Calculated properties

Q: What does DFT-LDA give for a bilayer of WSiGeN4 (N-Si-N-W-N-Ge-N from the bottom) on WSi2N4 sliding from AbBcBbA BcCaCcB to AbBcBbA CaAbAaC stacking (stacking order: bottom → top, anions: uppercase, in-plane lattices: strained to match) (remark: not checked against measurements)?
A: The lattice constant is 2.908 Å, the change in the electrostatic potential step (vacuum above minus below) is -308.3 mV, the switchable 2D polarization (half the magnitude of the change in the vertical dipole per area) is 1.365 pC/m, the sliding barrier (out of AbBcBbA BcCaCcB stacking) is 10.85 meV per unit cell, the sliding barrier per area (out of AbBcBbA BcCaCcB stacking) is 1.482 meV/Å² and the sliding barrier (out of AbBcBbA CaAbAaC stacking) is 10.82 meV per unit cell.

Q: What does rev-vdW-DF2 give for a 6-layer stack of WSe2 in AbA CaC AbA BcB CaC AbA stacking (sites lettered from the bottom, anions in capitals) (remark: not checked against measurements)?
A: The lattice constant (fixed at the lone layer's) is 3.299 Å, the electrostatic potential step (vacuum above minus below) is -160.4 mV and the out-of-plane 2D polarization (positive upward) is -1.42 pC/m.

Q: What does optB86b-vdW give for a bilayer of α-In2Se3-type In2S3 (fourfold side down) on α-In2Se3-type In2S3 (fourfold side up) sliding from AcBbA BcCaB to AcBbA CaAbC stacking (under a vertical pressure of 8 GPa, sites lettered from the bottom, anions in capitals) (remark: not checked against measurements; a layer's own planes slip at some shifts, so it may keep its form only by symmetry)?
A: The lattice constant (fixed at the lone layer's) is 3.882 Å, the change in the electrostatic potential step (vacuum above minus below) is -86.4 mV and the switchable 2D polarization (half the magnitude of the change in the vertical dipole per area) is 0.383 pC/m.

Task: estimate the rev-vdW-DF2 result for a bilayer of BiTeBr (Te-Bi-Br from the bottom) sliding from AbC AcB to AbC BaC stacking (stacking listed bottom to top, anions in uppercase) (remark: not checked against measurements).
Answer: lattice constant (fixed at the lone layer's) 4.279 Å, change in the electrostatic potential step (vacuum above minus below) -16.7 mV and switchable 2D polarization (half the magnitude of the change in the vertical dipole per area) 0.074 pC/m

Q: What does DFT-LDA give for 6-layer WS$_2$ stacked AbA BcB CaC BcB CaC BcB from bottom to top (stacking listed bottom to top, anions in uppercase) (remark: not checked against measurements)?
A: The lattice constant (fixed at the lone layer's) is 3.131 Å, the electrostatic potential step (vacuum above minus below) is -79.1 mV and the out-of-plane 2D polarization (positive upward) is -0.700 pC/m.

Q: What does optB86b-vdW give for a bilayer of GaSe-type Ga2SSe (S-Ga-Ga-Se from the bottom) on GaS sliding from AbbA BaaB to AbbA CbbC stacking (stacking order: bottom → top, anions: uppercase, in-plane lattices: strained to match) (remark: not checked against measurements)?
A: The lattice constant is 3.636 Å, the change in the electrostatic potential step (vacuum above minus below) is -2.1 mV and the switchable 2D polarization (half the magnitude of the change in the vertical dipole per area) is 0.009 pC/m.

Task: estimate the DFT-LDA result for WSSe bilayer on the AbA BcB-to-AbA CaC sliding path, upper layer S-W-Se and lower layer Se-W-S (bottom to top) (compressed along the stacking direction at 1 GPa, stacking written bottom first, anions in caps) (remark: not checked against measurements).
Answer: lattice constant (fixed at the lone layer's) 3.191 Å, change in the electrostatic potential step (vacuum above minus below) 229.7 mV, switchable 2D polarization (half the magnitude of the change in the vertical dipole per area) 1.017 pC/m, sliding barrier 26.57 meV per unit cell, sliding barrier per area 3.013 meV/Å² and peak interlayer shear stress 833 MPa

Q: What does r2SCAN+rVV10 give for the ZrSSe-on-HfSe$_2$ bilayer, with the ZrSSe layer ordered S-Zr-Se upward, going from AbC AcB to AbC BaC stacking by sliding (stacking order: bottom → top, anions: uppercase, in-plane lattices: strained to match) (remark: not checked against measurements)?
A: The lattice constant is 3.741 Å, the biaxial strain of the HfSe2 layer is -0.20 %, the biaxial strain of the ZrSSe (S-Zr-Se from the bottom) layer is 0.21 %, the magnitude of the electrostatic potential step across a lone ZrSSe layer on this lattice is 0.076 V, the change in the electrostatic potential step (vacuum above minus below) is -65.8 mV and the switchable 2D polarization (half the magnitude of the change in the vertical dipole per area) is 0.291 pC/m.

Q: What does rev-vdW-DF2 give for a bilayer of GaSe-type In2SSe (S-In-In-Se from the bottom) sliding from AbbA BccB to AbbA CaaC stacking (sites lettered from the bottom, anions in capitals) (remark: not checked against measurements)?
A: The lattice constant (fixed at the lone layer's) is 3.957 Å, the change in the electrostatic potential step (vacuum above minus below) is -7.6 mV and the switchable 2D polarization (half the magnitude of the change in the vertical dipole per area) is 0.033 pC/m.

Task: estimate the r2SCAN+rVV10 result for a CuInP2S6-type monolayer of AgBiP2S6 (relaxed from a polar start, dipole pointing up) (remark: it has no polar well).
Answer: lattice constant 6.368 Å

Q: What does optB86b-vdW give for a bilayer of H-WSeTe (Te-W-Se from the bottom) on H-WSeTe (Se-W-Te from the bottom) sliding from AbA BcB to AbA CaC stacking (stacking listed bottom to top, anions in uppercase) (remark: not checked against measurements)?
A: The lattice constant (fixed at the lone layer's) is 3.410 Å, the change in the electrostatic potential step (vacuum above minus below) is 59.8 mV, the switchable 2D polarization (half the magnitude of the change in the vertical dipole per area) is 0.265 pC/m, the 2D elastic constant C11 of one layer is 109.8 N/m and the 2D elastic constant C12 of one layer is 17.9 N/m.

Task: estimate the r2SCAN meta-GGA result for single-layer AlGaSSe$_2$ with the α-In$_2$Se$_3$ structure, layer sequence Se–Al–S–Ga–Se from the bottom (polar initial geometry, 4-coordinated metal lower and 6-coordinated metal upper, then relaxed) (remark: not checked against measurements; the polar form is unstable; another form is lower than the polar one).
Answer: lattice constant 3.743 Å, thickness between its outer atomic planes 6.05 Å, height of the middle anion above the metals' mean 0.316 Å, out-of-plane 2D polarization (positive upward) -12.53 pC/m and electrostatic potential step (vacuum above minus below) -1.415 V